When ScMn$_{2}$B$_{6}$ (space group Immm) (spins alternating (110) planes) is calculated with r2SCAN meta-GGA, the density of states within about 0.4 eV of the Fermi level is 0.321 states/eV per atom, the largest spin moment on one atom is 1.690 μB and the energy relative to the ferromagnetic start is 11.19 meV per Mn atom. When V5MnFe4 (space group P4/mmm) (+3% biaxial strain in the (001) plane) is calculated with WC, the density of states within about 0.2 eV of the Fermi level is 1.166 states/eV per atom, the spin polarisation near the Fermi level is 50.16 % and the largest spin moment on one atom is 0.896 μB. We ran r²SCAN+rVV10 on Ge$_{2}$Bi$_{2}$S$_{5}$ (space group P-3m1) (+2.4% biaxial strain in the (0001) plane) and found that its onset of strong absorption (10 per μm) is 1.548 eV, its reflectance at 589 nm is 49.63 %, its refractive index at 589 nm is 5.132, its extinction coefficient at 589 nm is 1.775, its refractive index at 193 nm is 0.851 and its extinction coefficient at 193 nm is 1.674. We ran PBEsol+DMFT on Hf$_{9}$Ta$_{2}$NbO$_{3}$ (space group P-3m1) (-0.75% uniaxial strain along [0001]) and found that its largest lasting moment of a d shell in the paramagnet is 0.129 μB, its largest instantaneous moment of a d shell is 1.747 μB and its mass enhancement of the quasiparticles is 1.018. When Mg$_{2}$CdCu$_{4}$O$_{7}$ (space group R3m) is calculated with MACE-MPA-0 (machine-learned potential), the elastic constant C44 is 15.07 GPa, the Poisson's ratio (Hill average) is 0.409, the longitudinal speed of sound in a polycrystal is 5.400 km/s, the transverse speed of sound in a polycrystal is 2.114 km/s and the elastic Debye temperature is 307.6 K. When VCu$_{3}$ (space group Pmmn) is calculated with HSE06 hybrid DFT, the lowest optical phonon at the zone centre (negative if imaginary) is 87.88 cm⁻¹. We ran r2SCAN meta-GGA on Ti$_{2}$Fe$_{3}$Al (space group P4/mmm) (+2% uniaxial strain along [001]) and found that its volume is 12.4 Å³ per atom. We ran GGA-PBEsol on Co4AuGa5 (space group P4/mmm) and found that its volume is 12.5 Å³ per atom. When CaAgPb2 (space group P4/nmm) is calculated with r2SCAN meta-GGA (remark: without LO-TO splitting), the highest zone-center phonon frequency is 167 cm⁻¹. When ordered Mg$_{0.25}$Cd$_{0.75}$Te (space group Pm-3m) is calculated with rMS-RPBEl, the formation energy is -0.40 eV per atom. We ran mBEEF on Pt$_{2}$Cu$_{2}$Zn (space group R-3m) and found that its density of states within about 0.2 eV of the Fermi level is 0.431 states/eV per atom. We ran MACE-MPA-0 (machine-learned potential) on CdSrSc$_{4}$O$_{8}$ (space group P-31m) and found that its volume is 17.3 Å³ per atom. We ran DFT-LDA on In$_{3}$Ag$_{2}$Co$_{2}$Sb$_{3}$ (space group P3m1) and found that its density of states within about 0.2 eV of the Fermi level is 0.560 states/eV per atom. We ran GGA-PBEsol on RuCrSb2 (space group Pmc21) (spins up-down-up-down) and found that its mean distance to the nearest neighbour is 2.603 Å. We ran SevenNet-0 (machine-learned potential) on CoCu$_{8}$ (space group I4/mmm) and found that its bulk modulus is 141 GPa. When Ba2Al3InO8 (space group P3) (on the lattice of Ba2Al3GaO8) is calculated with HSE06 hybrid DFT, the calculated smallest direct gap is 4.770 eV. We ran r²SCAN+D3(BJ) on ordered TaTe$_{1.75}$S$_{0.25}$ (space group Pm) (+1.5% biaxial strain in the (001) plane) and found that its lattice constant a is 6.394 Å, its lattice constant b is 3.693 Å, its lattice constant c is 13.62 Å, its density is 8.627 g/cm³, its mean distance to the nearest neighbour is 2.707 Å and its shortest distance from Ta to its first shell of neighbours is 2.448 Å. Experimentally, Ti (P63/mmc) has a band gap of 0 eV (a metal, no gap). When face-centered cubic Ti is calculated with AM05, the calculated band gap is 0.00 eV. When C$_{14}$H$_{8}$Fe$_{2}$N$_{6}$O$_{4}$S$_{4}$ (space group P-1) (at 8 GPa) is calculated with DFT-LDA, the net magnetic moment is 0.05 μB per atom. When NaCuMnSe$_{2}$ (space group Cm) (-0.8% biaxial strain in the (001) plane) is calculated with GGA-PBEsol, the volume is 19.8 Å³ per atom. When V$_{3}$Nb$_{5}$ (space group P4/mmm) is calculated with r2SCAN meta-GGA (remark: doubtful: two programs disagree under PBEsol), the refractive index at 589 nm is 3.236, the extinction coefficient at 589 nm is 3.424 and the extinction coefficient at 193 nm is 2.766. We ran HSE06 hybrid DFT on Zr$_{4}$TaC$_{4}$ (space group I4/m) (remark: doubtful: it includes the strain energy of another functional's geometry) and found that its formation energy is -0.89 eV per atom. We ran r2SCAN meta-GGA on MgNbPt2 (space group P4/mmm) and found that its density of states within about 0.2 eV of the Fermi level is 0.360 states/eV per atom. When rhombohedral UCaO$_{4}$ is calculated with GGA-PBEsol (remark: doubtful: two programs disagree under PBEsol), the mean electron effective mass is 3.87 electron masses.